DFT results

Q: What does r2SCAN give for trigonal BaSrZn2Ge2 (barium strontium zinc germanide) (P-3m1)?
A: The ΔE_f is -0.61 eV/atom.

Q: What does r2SCAN give for orthorhombic Ta-Ru-Pt compound Ta3RuPt2 (Pmma)?
A: The ΔE_f is -0.53 eV/atom.

Task: estimate the r2SCAN result for monoclinic Mg2UO2(PO4)2 (C2/m).
Answer: ΔE_f -2.92 eV/atom

Q: What does r2SCAN give for orthorhombic Hf3RuN (hafnium ruthenium nitride) (Cmcm)?
A: The ΔE_f is -1.10 eV/atom.

Q: What does r2SCAN+rVV10 give for rhombohedral Zn3MnCr8Te16 (zinc manganese chromium telluride) (R3m)?
A: The ΔE_f is -0.48 eV/atom.

Q: What does r2SCAN give for orthorhombic Ti-V-Mn compound Ti5VMn6 (Immm)?
A: The ΔE_f is -0.14 eV/atom.

Q: What does r2SCAN+rVV10 give for orthorhombic La3BiSb2 (lanthanum bismuth antimonide) (Immm)?
A: The ΔE_f is -1.45 eV/atom.

Q: What does r2SCAN give for hexagonal Ti6RuTe2 (titanium ruthenium telluride) (P-62m)?
A: The ΔE_f is -0.48 eV/atom.